Simulation summary

SCAN+rVV10 gives GaAgZn₂ (space group #123) (remark: doubtful) a mean Fermi velocity of 11.64 10⁵ m/s.
r²SCAN predicts that GaIrMgSr (space group #160) (remark: doubtful) has a mean Fermi velocity of 4.541 10⁵ m/s.
HSE gives InPt₂Mg (space group #123) (remark: doubtful) a mean Fermi velocity of 11.55 10⁵ m/s.
GGA-PBEsol predicts that GaInMg₂ (space group #123) (remark: doubtful) has a mean Fermi velocity of 10.50 10⁵ m/s.
SCAN gives CuMgCa (space group #107) a mean Fermi velocity of 5.392 10⁵ m/s.
HSE predicts that hcp Cd (-2.25% [112̄0] uniaxial strain, lateral dimensions fixed) (remark: doubtful) has a mean Fermi velocity of 12.84 10⁵ m/s.
AM05 predicts that W2RuNi (space group Pmm2) (-1% uniaxial strain along [001]) has a mean Fermi velocity of 3.610 10⁵ m/s, an energy relative to the unstrained cell of 1.648 meV/atom and a uniaxial stress, positive in tension of -3.695 GPa.
rSCAN predicts that AuSn2 (space group Fm-3m) (remark: doubtful) has a mean Fermi velocity of 10.11 10⁵ m/s.